DFT results

Mo (molybdenum) in Im-3m, cleavage through a sheet of Be on Mo sites in the (100) plane, 1 Be per 4 primitive in-plane unit cells (planar density 2.52 × 10¹⁴ cm⁻²), electrically neutral cell, fracture plane between layers initially 1.58 Å apart | DFT-r2SCAN (remark: this method missed its lab check; r2SCAN probably overstates the clean faces' magnetism) | change in relaxed ideal work of fracture per Be atom (energy at the new surface minus that in the bulk, negative if embrittling): -1.53 eV | relaxed (W_sep − W_sep,pure)/W_sep,pure: -9.1 %